DFT results

We ran r2SCAN+rVV10 on BrCsF (#139) and found that its volume is 29.8 Å³/atom.
We ran DFT-r2SCAN on Sr3Pd2Ga (Pnma) and found that its volume is 29.4 Å³/atom.